Density: calculated and measured

### ZnIn2S4 (Fd-3m)
| source | value | notes |
|---|---|---|
| DFT (LDA) | 4.865 g/cm³ | calculated |
| measured | 4.74 g/cm³ | spinel, prepared at 40 kbar and 670 K, quenched |

### ilmenite-type ZnTiO3
| source | value | notes |
|---|---|---|
| hybrid DFT (HSE06) | 5.19 g/cm³ | calculated |
| DFT (r2SCAN) | 5.2 g/cm³ | calculated |
| PBE0 | 5.2 g/cm³ | calculated |
| measured | 5.16 g/cm³ | - |
| measured | 5.12 g/cm³ | 298 K |

### CoFe2O4 (Fd-3m)
| source | value | notes |
|---|---|---|
| DFT (PBEsol) | 6.049 g/cm³ | calculated |
| DFT (PBE) | 5.785 g/cm³ | calculated |
| measured | 5.29 g/cm³ | spinel, X-ray density |
| measured | 5.3 g/cm³ | given as specific gravity |
| measured | 5.32 g/cm³ | inverse spinel |
| measured | 5.33 g/cm³ | - |

### layered LiNiO2
| source | value | notes |
|---|---|---|
| DFT (PBEsol) | 4.915 g/cm³ | calculated |
| DFT (PBE) | 4.721 g/cm³ | calculated |
| DFT (r2SCAN) | 4.894 g/cm³ | calculated |
| measured | 4.81 g/cm³ | rhombohedral CsCl2I type |

### CdI2-type CoBr2
| source | value | notes |
|---|---|---|
| rev-vdW-DF2 | 5.106 g/cm³ | calculated |
| rVV10 | 4.913 g/cm³ | calculated |
| DFT (r2SCAN) | 4.71 g/cm³ | calculated |
| measured | 4.909 g/cm³ | hexagonal, 298 K |
| measured | 4.91 g/cm³ | hexagonal, 298 K |
| measured | 4.9 g/cm³ | - |

### Li(H2SeO3)(HSeO3) (Pc)
| source | value | notes |
|---|---|---|
| DFT (r2SCAN) | 3.38 g/cm³ | calculated |
| measured | 3.391 g/cm³ | - |

### NaBi (P4/mmm)
| source | value | notes |
|---|---|---|
| DFT (r2SCAN) | 6.82 g/cm³ | calculated |
| DFT (PBEsol) | 6.93 g/cm³ | calculated |
| DFT (PBE) | 6.617 g/cm³ | calculated |
| measured | 6.65 g/cm³ | X-ray |

### K2NbF7 (P21/c)
| source | value | notes |
|---|---|---|
| DFT (r2SCAN) | 3.25 g/cm³ | calculated |
| measured | 3.21 g/cm³ | monoclinic |